Calculated properties

formula & symmetry & case & theory & remark & result \\
\hline
Sr3HfSn2O9 & P4/mmm & on the lattice of Sr3HfTi2O9 & GGA-PBEsol & - & hole effective mass (harmonic mean over directions) 1.279 m_0 \\
trigonal CdZnSSe & P3m1, trigonal & (11$\bar{2}$0) biaxial strain, ε = -1.5% & r²SCAN & - & hole effective mass (harmonic mean over directions) 0.404 m_0; strain energy 3.449 meV atom⁻¹; average in-plane stress (tensile positive) -1.408 GPa \\
2H-CuGaO$_{2}$ & - & - & LDA & doubtful & hole effective mass (harmonic mean over directions) 3.211 m_0 \\
orthorhombic NaLaZr$_{2}$O$_{6}$ & Amm2, orthorhombic & - & LDA & - & hole effective mass (harmonic mean over directions) 1.460 m_0 \\
tetragonal YHF$_{2}$ & P4/mmm, tetragonal & - & GGA-PBE & doubtful & hole effective mass (harmonic mean over directions) 0.808 m_0 \\
monoclinic Sr$_{3}$Si$_{2}$P$_{4}$ & C2/c, monoclinic & - & r²SCAN & - & hole effective mass (harmonic mean over directions) 1.348 m_0 \\
Mg2CdHgTe4 & Cm & +2% biaxial strain in the (010) plane & revPBE+D3(BJ) & - & hole effective mass (harmonic mean over directions) 0.252 m_0; strain energy 4.261 meV atom⁻¹; average in-plane stress (tensile positive) 1.132 GPa \\
rhombohedral Ag$_{2}$TaSbO$_{6}$ & R$\bar{3}$, rhombohedral & - & GGA-PBEsol & - & hole effective mass (harmonic mean over directions) 2.028 m_0 \\